Q: What does r²SCAN+rVV10 give for a neutral W vacancy in W3SeF16 (P-1) (W-rich)?
A: The defect formation enthalpy ΔH<sub>f</sub> is 4.8 eV.

Task: estimate the r2SCAN result for a neutral O vacancy in Mg2TiO4 (Pnma) (O-rich).
Answer: defect formation enthalpy ΔH<sub>f</sub> 6.5 eV

Task: estimate the r²SCAN+rVV10 result for a neutral v<sub>Se</sub> center in Sc<sub>2</sub>Se<sub>4</sub>Zn (Pnma) (μ_Se at the Se-rich limit).
Answer: defect formation enthalpy ΔH<sub>f</sub> 3.7 eV

Q: What does r²SCAN+rVV10 give for a neutral v<sub>Se</sub> center in ordered Mg<sub>0.75</sub>Hg<sub>0.25</sub>Se (P-43m) (μ_Se at the Se-rich limit)?
A: The defect formation enthalpy ΔH<sub>f</sub> is 2.8 eV.

Q: What does r2SCAN give for a neutral v<sub>O</sub> center in Li<sub>8</sub>Mn<sub>13</sub>O<sub>32</sub> (R32) (μ_O at the O-rich limit)?
A: The defect formation enthalpy ΔH<sub>f</sub> is 0.9 eV.

Task: estimate the r2SCAN result for a neutral Ba vacancy in Ba13Au14Bi14 (R-3m) (Ba-rich).
Answer: defect formation enthalpy ΔH<sub>f</sub> 3.1 eV

Task: estimate the r2SCAN result for a neutral v<sub>O</sub> center in BBe<sub>2</sub>LiO<sub>4</sub> (I-42m) (μ_O at the O-rich limit).
Answer: defect formation enthalpy ΔH<sub>f</sub> 7.5 eV

Task: estimate the r2SCAN result for a neutral v<sub>Ge</sub> center in scheelite-type GeO<sub>4</sub>Th (μ_Ge at the Ge-rich limit).
Answer: defect formation enthalpy ΔH<sub>f</sub> 10.2 eV

Q: What does r2SCAN give for a neutral O vacancy in BeScAlO4 (Pnma) (O-rich)?
A: The defect formation enthalpy ΔH<sub>f</sub> is 7.3 eV.

Q: What does r²SCAN+rVV10 give for a neutral O vacancy in Li3BiO4 (P2/c) (O-rich)?
A: The defect formation enthalpy ΔH<sub>f</sub> is 1.8 eV.

Task: estimate the r2SCAN result for a neutral v<sub>O</sub> center in Ni<sub>3</sub>O<sub>20</sub>Ta<sub>7</sub> (Cmmm) (μ_O at the O-rich limit).
Answer: defect formation enthalpy ΔH<sub>f</sub> 5.3 eV

Q: What does r2SCAN give for a neutral N vacancy in CoW31N48 (Cm) (N-rich)?
A: The defect formation enthalpy ΔH<sub>f</sub> is 1.3 eV.

Task: estimate the PBEsol result for a neutral v<sub>Ni</sub> center in NiPdTi<sub>6</sub> (Pm-3) (μ_Ni at the Ni-rich limit).
Answer: defect formation enthalpy ΔH<sub>f</sub> 3.4 eV

Q: What does r2SCAN give for a neutral Se vacancy in NaSr4GeSe4 (P-4) (Se-rich)?
A: The defect formation enthalpy ΔH<sub>f</sub> is 4.9 eV.

Q: What does r2SCAN give for a neutral v<sub>O</sub> center in N<sub>2</sub>O<sub>3</sub>Zr<sub>3</sub> (Cmcm) (μ_O at the O-rich limit)?
A: The defect formation enthalpy ΔH<sub>f</sub> is 6.5 eV.

Task: estimate the r2SCAN result for a neutral v<sub>O</sub> center in perovskite IrO<sub>3</sub>Sr (Pnma) (μ_O at the O-rich limit).
Answer: defect formation enthalpy ΔH<sub>f</sub> 3.4 eV

Task: estimate the r²SCAN+rVV10 result for a neutral v<sub>S</sub> center in As<sub>2</sub>Ba<sub>2</sub>Cd<sub>2</sub>S (R-3m) (μ_S at the S-rich limit).
Answer: defect formation enthalpy ΔH<sub>f</sub> 4.9 eV

Q: What does r2SCAN give for a neutral v<sub>N</sub> center in MnN<sub>3</sub>Ni<sub>8</sub>Zn<sub>3</sub> (P4/mmm) (μ_N at the N-rich limit)?
A: The defect formation enthalpy ΔH<sub>f</sub> is 0.6 eV.

Q: What does r2SCAN give for a neutral v<sub>N</sub> center in CuN<sub>3</sub>Th<sub>2</sub> (Immm) (μ_N at the N-rich limit)?
A: The defect formation enthalpy ΔH<sub>f</sub> is 1.3 eV.

Task: estimate the r2SCAN result for a neutral Ga vacancy in ScIn2GaN4 (Pmn21) (Ga-rich).
Answer: defect formation enthalpy ΔH<sub>f</sub> 7.4 eV

Task: estimate the r2SCAN result for a neutral N vacancy in Th2MgZnAs2N2 (P-4m2) (N-rich).
Answer: defect formation enthalpy ΔH<sub>f</sub> 4.1 eV

Task: estimate the r2SCAN result for a neutral v<sub>Al</sub> center in AlCMn<sub>2</sub> (P6<sub>3</sub>/mmc) (μ_Al at the Al-rich limit).
Answer: defect formation enthalpy ΔH<sub>f</sub> 2.5 eV

Task: estimate the r2SCAN result for a neutral v<sub>Zn</sub> center in S<sub>20</sub>Zn<sub>21</sub> (Cm) (μ_Zn at the Zn-rich limit).
Answer: defect formation enthalpy ΔH<sub>f</sub> 0.5 eV

Task: estimate the r²SCAN+U result for a neutral O vacancy in SrLaAlTiO6 (R3) (O-rich).
Answer: defect formation enthalpy ΔH<sub>f</sub> 6.7 eV